Calculated properties

SnGeO4 (F222, orthorhombic) | WC (remark: doubtful: it includes the strain energy of another functional's geometry) | energy of mixing from SnO2 and GeO2 in the I41/amd structure: 52.54 meV/atom